Simulation summary

When BaCa₃Pd in Pm-3m is calculated with r2SCAN, the mean interband ε2 from 800 to 2500 nm is 25.
When Mg₂Ir₁₂Si₇ in P-6 is calculated with r2SCAN, the mean interband ε2 from 800 to 2500 nm is 36.
When VIrB₃ in Cmcm is calculated with r2SCAN, the mean interband ε2 from 800 to 2500 nm is 38.
When CoRuIr2 in I4/mmm is calculated with r2SCAN, the mean interband ε2 from 800 to 2500 nm is 59.
When PaPuP₂ in R-3m is calculated with r2SCAN, the mean interband ε2 from 800 to 2500 nm is 25.
We ran r2SCAN on Ag₂Au₈In in C2/m and found that its mean interband ε2 from 800 to 2500 nm is 41.
When PdCu₄Zn in C2/m is calculated with r2SCAN, the mean interband ε2 from 800 to 2500 nm is 29.
When NbPtCu in P-6m2 is calculated with r2SCAN, the mean interband ε2 from 800 to 2500 nm is 23.
When scandium monocarbide (ScC) in Pnma is calculated with r2SCAN, the mean interband ε2 from 800 to 2500 nm is 13.
We ran r2SCAN on MgPd9Zn2 in P4/mmm and found that its mean interband ε2 from 800 to 2500 nm is 36.
We ran r2SCAN on CaIrSiN in P4/nmm and found that its mean interband ε2 from 800 to 2500 nm is 12.
When Au₇Zn₃ in C2/m is calculated with r2SCAN, the mean interband ε2 from 800 to 2500 nm is 31.